DFT results

At the PET-MAD-S 1.6+D3(BJ) (machine-learned potential) level, ordered RbZnAs0.5P0.5 (space group P-3m1, #164) (2/2 SL) shows a formation energy per atom of -0.57 eV per atom.
According to hybrid DFT (HSE06), Sr2La2CoRh (space group C2/m, #12) (2/2 SL) has a formation energy per atom of -0.14 eV per atom.
At the DFT-PBEsol level, Nb6GeSb (space group Pm-3, #200) (1/1 SL) shows a formation energy per atom of -0.33 eV per atom.
At the DFT-PBEsol level, YLuTa2N4 (space group P-3m1, #164) (3/3 SL) shows a formation energy per atom of -1.69 eV per atom.
At the DFT (r2SCAN) level, Hf2ZrTaW4Si4 (space group Amm2, #38) (1/1 SL) shows a formation energy per atom of -0.41 eV per atom.
According to DFT (r2SCAN), NiPdB (space group P4/nbm, #125) (2/2 SL) has a formation energy per atom of -0.13 eV per atom.
At the DFT-PBEsol level, ordered CaZn0.5Cd0.5P (space group P2/m, #10) (2/2 SL) shows a formation energy per atom of -0.73 eV per atom.
According to MACE-MPA-0 (machine-learned potential), ordered Hf0.5Zr0.5Ni2Si2 (space group Cmme, #67) (2/2 SL) has a formation energy per atom of -0.80 eV per atom.
At the DFT-PBEsol level, ordered CrRuFeIn0.5Ga0.5 (space group P-4m2, #115) (1/1 SL) shows a formation energy per atom of 0.09 eV per atom.
At the WC level, AlGaTe3 (space group Imm2) (1 + 1 superlattice) shows a formation energy per atom of -0.30 eV per atom.
According to MACE-MPA-0 (machine-learned potential), ordered Mo0.5W0.5Pt2Pd2 (space group P2/m, #10) (1/1 SL) has a formation energy per atom of -0.22 eV per atom.
According to WC, RhPt2Ga2 (space group Cmmm, #65) (remark: doubtful: it includes the strain energy of another functional's geometry) has a formation energy per atom of -0.54 eV per atom.
At the hybrid DFT (HSE06) level, TiNbCo4 (space group F-43m, #216) (1/1 SL) (remark: doubtful: it includes the strain energy of another functional's geometry) shows a formation energy per atom of 0.02 eV per atom.
According to PET-OMat-S (machine-learned potential), LiNaNb2Se6 (space group Amm2) has a formation energy per atom of -0.69 eV per atom.
At the rMS-RPBEl level, Mo2SiP (space group Pmc2_1, #26) (1/1 SL) (remark: doubtful: it includes the strain energy of another functional's geometry) shows a formation energy per atom of -0.37 eV per atom.
According to WC, ordered Zn0.5Hg0.5AsP (space group R3m, #160) (1/1 SL) (remark: doubtful: it includes the strain energy of another functional's geometry) has a formation energy per atom of 0.17 eV per atom.
According to DFT (r2SCAN), CoIrPt2Cu2 (space group C2/m, #12) (1/1 SL) (remark: doubtful: it includes the strain energy of another functional's geometry) has a formation energy per atom of -0.04 eV per atom.
At the r²SCAN+SOC level, ordered Hf2In0.5Ga0.5C (space group P-3m1, #164) (3/3 SL) (remark: doubtful: it includes the strain energy of another functional's geometry) shows a formation energy per atom of -0.84 eV per atom.
At the DFT (LDA) level, tetragonal scheelite BiVO4 (space group I41/a) (remark: doubtful: it includes the strain energy of another functional's geometry) shows a formation energy per atom of -2.30 eV per atom.
At the DFT-PBEsol level, LaLuO3 (space group P2/m, #10) (1/1 SL) shows a formation energy per atom of -3.46 eV per atom.
At the PET-OMat-S (machine-learned potential) level, CoNiCu2 (space group Imm2) shows a formation energy per atom of 0.11 eV per atom.
According to PET-OMat-S (machine-learned potential), ordered Cr4In0.5Ga0.5 (space group P4/n, #85) (2/2 SL) has a formation energy per atom of 0.17 eV per atom.
At the LAK level, MgTiIrZn (space group F-43m, #216) (remark: doubtful: it includes the strain energy of another functional's geometry) shows a formation energy per atom of -0.54 eV per atom.
According to SevenNet-0 (machine-learned potential), LaPdGa2Si (space group Imm2, #44) has a formation energy per atom of -0.72 eV per atom.
According to hybrid DFT (HSE06), CaLaTeSe (space group P4mm) (2 + 2 superlattice) has a formation energy per atom of -1.94 eV per atom.
According to DFT-PBEsol, ordered Hf0.5Zr0.5WSi (space group Fmm2, #42) has a formation energy per atom of -0.49 eV per atom.
According to DFT-PBEsol, TiCoRhSi (space group Cmmm, #65) (2/2 SL) has a formation energy per atom of -0.79 eV per atom.
At the MACE-MPA-0 (machine-learned potential) level, TaCo4Cu (space group F-43m, #216) shows a formation energy per atom of -0.07 eV per atom.
According to DFT-PBEsol, FeNiZn4Cd2 (space group P4/mmm, #123) has a formation energy per atom of 0.06 eV per atom.
At the DFT (r2SCAN) level, ordered Hf0.5Zr0.5Nb2N (space group P4mm, #99) (1/1 SL) shows a formation energy per atom of -0.91 eV per atom.
At the DFT (r2SCAN) level, CuSiAsTe (space group R3m) shows a formation energy per atom of -0.03 eV per atom.
At the hybrid DFT (HSE06) level, TlAgSe (space group P4/nmm, #129) shows a formation energy per atom of -0.32 eV per atom. Experiment gives TlAgSe (phase not stated) a formation enthalpy of -0.257 eV/atom (298 K, EMF).